Calculations on a Ta/3C-SiC(001) Schottky contact with r2SCAN yield a specific interfacial energy of 1.14 J/m2.
With r²SCAN+rVV10, we obtain for Pmc21 InGaN2(100) [wurtzite (11-20)] on P-3m1 SrMg2Sb2(0001) a separation work of 1.79 J/m2, a shortest film–substrate distance of 1.99 angstrom and a dipole-induced potential shift at the interface of 0.84 eV.
Calculations on a Ru2B3/4H-SiC(000-1) Schottky contact with r²SCAN with HSE06 band edges (remark: this method failed its lab check) yield a Schottky barrier to the conduction band of 1.09 eV and a Schottky barrier to the valence band of 2.05 eV.
With r²SCAN+rVV10, we obtain for I41/amd Sn(110) on P63/mmc MnTe(10-12) (remark: this method failed a lab check: work of separation) a separation work of 0.75 J/m2.